When GaIn2 in I4/mmm is calculated with DFT (PBEsol), the crystal density is 7.283 g/cm^3, the average distance from each atom to its closest neighbor is 3.075 Å, the unit-cell parameter a is 3.241 Å, the length of lattice vector c is 12.99 Å and the ⟨d⟩ from the In site to its 12 NNs is 3.211 Å.
We ran rSCAN on Ga2AsP in Cm, No. 8 and found that its theoretical direct band gap is 1.375 eV. Experimentally, GaP0.5As0.5 (alloy, F-43m) has a smallest direct gap of 2.04 eV (polycrystal, 1e+17 carriers per cm³, 300 K, electroreflectance).
When a freestanding sheet of GeBi2Te4 (in-plane uniaxial ε = +1%, ⊥ shortest lattice translation) is calculated with HSE06@PBE, the theoretical direct band gap is 0.956 eV.
We ran DFT (PBEsol) on Tl2PbO3 in Cmcm, No. 63 and found that its lowest zone-centre optic mode frequency (negative when imaginary) is -67.55 cm⁻¹.